Simulation summary

4H-silicon carbide, defect pair of vanadium incorporated on the Si sublattice and Cl incorporated on the C sublattice, on the quasi-cubic site of C and the quasi-cubic site of Si, net spin 1 μB at charge +3 and 2 μB at charge +2
functional: DFT (r2SCAN)
total mass-weighted distortion ΔQ (+3/+2): 1.28 amu^½ Å
maximum atomic displacement between charge states +3 and +2: 0.16 angstrom

monoclinic ZrO2 (P21/c), interstitial N, net spin 1 μB at charge +4 and 0 μB at charge +3, in a metastable form at charge +3
functional: DD-r2SCAN
remark: one charge is never the lowest (negative U)
total mass-weighted distortion ΔQ (+4/+3): 2.17 amu^½ Å
maximum atomic displacement between charge states +4 and +3: 0.26 angstrom

rutile germanium dioxide, N incorporated on the O sublattice (NO), spin-polarized, total moment 0 μB at charge state +5 and 1 μB at charge state +4, not the lowest-energy structure but a metastable one at charge state +4
functional: DD-r2SCAN
remark: it has rearranged away from the named sites; the same atoms are lower as another defect; an unsure charge correction
total mass-weighted distortion ΔQ (+5/+4): 2.61 amu^½ Å
maximum atomic displacement between charge states +5 and +4: 0.27 angstrom

gallium arsenide, vacancy–Ga complex (VAs–GaAs), spin-polarized, total moment 1 μB at charge state 0 and 0 μB at charge state -1, not the lowest-energy structure but a metastable one at charge state -1
functional: hybrid DFT (HSE06)
total mass-weighted distortion ΔQ (0/-1): 3.21 amu^½ Å
maximum atomic displacement between charge states 0 and -1: 0.16 angstrom

N on O's site near the interface of amorphous Al2O3 on amorphous InGa3Zn2O8, 0.2 Å into the amorphous InGa3Zn2O8 from interface 1, at a site bonded to 1 Al + 1 Ga + 1 Zn
functional: hybrid DFT (HSE06)
remark: one site in one model; the glass itself may hold the carrier; includes a wider rearrangement of the stack; not converged with the cell's size; this method missed its lab check; includes rebonding
mass-weighted distortion ΔQ (+2/0): 25.4 amu^½ Å

α-quartz SiO2 (P3221), Ga on Si's site next to Zr on Si's site, net spin 1 μB at charge 0 and 0 μB at charge -1
functional: hybrid DFT (HSE06)
remark: the pair isn't bound at some charges
total mass-weighted distortion ΔQ (0/-1): 3.99 amu^½ Å
maximum atomic displacement between charge states 0 and -1: 0.40 angstrom

corundum (alumina), Al self-interstitial (Al(i)), spin-polarized, total moment 0 μB at charge state +1 and 1 μB at charge state 0, not the lowest-energy structure but a metastable one at charge state +1
functional: DD-r2SCAN
total mass-weighted distortion ΔQ (+1/0): 2.97 amu^½ Å
maximum atomic displacement between charge states +1 and 0: 0.47 angstrom

vacant O site near the boundary between non-crystalline Y2O3 and non-crystalline SiO2, at a depth of 3.0 Å in amorphous SiO2 from interface 1, 2-fold coordinated by Si
functional: hybrid DFT (HSE06)
remark: one site in one model; a nearby site is lower; a lower state of another sort isn't counted; includes a wider rearrangement of the stack; not converged with the cell's size; this method missed its lab check; includes rebonding
mass-weighted distortion ΔQ (+2/0): 21.1 amu^½ Å

cubic yttrium oxide (Ia-3, cubic), O self-interstitial (O(i)), spin-polarized, total moment 0 μB at charge state 0 and 1 μB at charge state -1, not the lowest-energy structure but a metastable one at charge state 0
functional: HISS
remark: one charge is never the lowest (negative U)
total mass-weighted distortion ΔQ (0/-1): 5.77 amu^½ Å
maximum atomic displacement between charge states 0 and -1: 1.15 angstrom

In_Hf near the a-HfO2/a-InGa3Zn2O8 interface, at a depth of 5.7 Å in amorphous HfO2 from interface 1, 7-fold coordinated by O
functional: hybrid DFT (HSE06)
remark: one site in one model; involves a charge at which the stack's own anions bond to each other; this method missed its lab check; includes rebonding
mass-weighted distortion ΔQ (+1/-1): 13.5 amu^½ Å

HZO (Pc, monoclinic), Au incorporated on the Hf sublattice (AuHf), spin-polarized, total moment 1 μB at charge state -4 and 0 μB at charge state -5, not the lowest-energy structure but a metastable one at charge state -4
functional: DFT (r2SCAN)
remark: one charge is never the lowest (negative U); it has rearranged away from the named sites; an unsure charge correction
total mass-weighted distortion ΔQ (-4/-5): 4.02 amu^½ Å
maximum atomic displacement between charge states -4 and -5: 0.24 angstrom

monoclinic hafnium oxide (P21/c, monoclinic), F–Ca complex (F(i)–Ca(Hf)), spin-polarized, total moment 1 μB at charge state -2 and 0 μB at charge state -3, not the lowest-energy structure but a metastable one at charge state -2
functional: DD-r2SCAN
remark: one charge is never the lowest (negative U)
total mass-weighted distortion ΔQ (-2/-3): 3.52 amu^½ Å
maximum atomic displacement between charge states -2 and -3: 0.24 angstrom

beta-silicon nitride, Tc incorporated on the Si sublattice (TcSi), total magnetic moment 3 μB for q = -4 and 2 μB for q = -5
functional: DD-r2SCAN
remark: one charge is never the lowest (negative U); an unsure charge correction
total mass-weighted distortion ΔQ (-4/-5): 1.17 amu^½ Å
maximum atomic displacement between charge states -4 and -5: 0.08 angstrom

zinc oxide, Sb incorporated on the Zn sublattice (SbZn), spin-polarized, total moment 0 μB at charge state +3 and 1 μB at charge state +2, not the lowest-energy structure but a metastable one at charge state +2
functional: HISS
remark: one charge is never the lowest (negative U)
total mass-weighted distortion ΔQ (+3/+2): 1.76 amu^½ Å
maximum atomic displacement between charge states +3 and +2: 0.20 angstrom

aluminum nitride, vacancy–Ga complex (VAl–GaAl), total magnetic moment 3 μB for q = 0 and 2 μB for q = -1
functional: hybrid DFT (HSE06)
total mass-weighted distortion ΔQ (0/-1): 1.12 amu^½ Å
maximum atomic displacement between charge states 0 and -1: 0.08 angstrom

MgO (Fm-3m), Ni on Mg's site, net spin 0 μB at charge +2 and 1 μB at charge +1
functional: hybrid DFT (HSE06)
total mass-weighted distortion ΔQ (+2/+1): 1.53 amu^½ Å
maximum atomic displacement between charge states +2 and +1: 0.22 angstrom

zinc blende SiGe (F-43m, cubic), O–H complex (O(i)–H(i)), atomically ordered alloy, net magnetization 0 μB/cell (q = +1), 1 μB/cell (q = 0), metastable structure at q = 0
functional: DFT (r2SCAN)
remark: one charge is never the lowest (negative U); one charge would lose its carrier to a band; depends on the cell's size
total mass-weighted distortion ΔQ (+1/0): 0.63 amu^½ Å
maximum atomic displacement between charge states +1 and 0: 0.04 angstrom

interstitial hydrogen near the interface between HfSiO4 and Si(001), 6.8 Å into the amorphous HfSiO4 from interface 1, the upper (001) face of Si against HfSiO4, bonded to 1 O at charge +1, bonded to 1 Hf at charge -1
functional: hybrid DFT (HSE06)
remark: one site in one model; this method missed its lab check; includes rebonding
mass-weighted distortion ΔQ (+1/-1): 12.1 amu^½ Å

silicon, F–Ge complex (F(i)–Ge(Si)), spin-polarized, total moment 1 μB at charge state 0 and 0 μB at charge state -1, not the lowest-energy structure but a metastable one at charge state 0
functional: hybrid DFT (HSE06)
remark: one charge is never the lowest (negative U); the pair isn't bound at some charges
total mass-weighted distortion ΔQ (0/-1): 1.37 amu^½ Å
maximum atomic displacement between charge states 0 and -1: 0.11 angstrom

β-gallium oxide, vacancy–S complex (VGa–SO), Ga site with 4 O neighbours at a mean 1.84 Å and O site with 3 Ga neighbours at a mean 1.91 Å, magnetic moment 0 μ_B at q = -1 and 1 μ_B at q = -2, metastable configuration at q = -1
functional: hybrid DFT (HSE06)
remark: the same atoms are lower as another defect; one charge is never the lowest (negative U)
total mass-weighted distortion ΔQ (-1/-2): 4.98 amu^½ Å
maximum atomic displacement between charge states -1 and -2: 0.77 angstrom

zinc-blende AlAs (F-43m), Cr on Al's site, net spin 3 μB at charge 0 and 4 μB at charge -1
functional: DFT (r2SCAN)
total mass-weighted distortion ΔQ (0/-1): 2.28 amu^½ Å
maximum atomic displacement between charge states 0 and -1: 0.12 angstrom

hexagonal La2O3 (P-3m1), C on O's site, net spin 1 μB at charge +3 and 2 μB at charge +2, in a metastable form at charge +2
functional: HISS
remark: one charge is never the lowest (negative U)
total mass-weighted distortion ΔQ (+3/+2): 4.67 amu^½ Å
maximum atomic displacement between charge states +3 and +2: 0.34 angstrom

interstitial hydrogen near the interface between Al2O3 and Ge(001), Δz = 3.9 Å into Ge from interface 1 (top (001) face, Ge against Al2O3), 2 Ge bonded in the +1 state, 1 Ge in the -1 state
functional: hybrid DFT (HSE06)
remark: one site in one model; this method missed its lab check; includes rebonding
mass-weighted distortion ΔQ (+1/-1): 8.8 amu^½ Å

zinc-blende InP (F-43m), Sb on In's site, net spin 1 μB at charge +1 and 0 μB at charge 0
functional: DFT (r2SCAN)
total mass-weighted distortion ΔQ (+1/0): 1.81 amu^½ Å
maximum atomic displacement between charge states +1 and 0: 0.09 angstrom